unsupported 6-cation-layer HfO2 (010) slab cleaved from the monoclinic P21/c phase, NH groups replacing surface oxygen one for one, 2 per 26 Å² on each face; r2SCAN+rVV10 (remark: not checked against measurements); mean cation Bader charge in cation layer 1 (counted from the surface, mean of both faces) 2.54 e; mean cation Bader charge in cation layer 2 (counted from the surface, mean of both faces) 2.62 e; mean cation Bader charge in cation layer 3 (counted from the surface, mean of both faces) 2.65 e